When ZnZrN2 (I-42d, No. 122) is calculated with r2SCAN, the density is 5.608 g/cm³, the mean distance to the nearest neighbour is 2.070 Å, the lattice constant a is 4.713 Å, the lattice constant c is 9.846 Å and the mean distance from the Zr site to its 4 nearest neighbours is 2.073 Å. We ran r2SCAN on Ti4ZnPd (Cmmm) (remark: doubtful: the average over energy may be far from the value at the Fermi level itself, and can even change the other way) and found that its density of states within about 0.2 eV of the Fermi level is 0.540 states/eV per atom.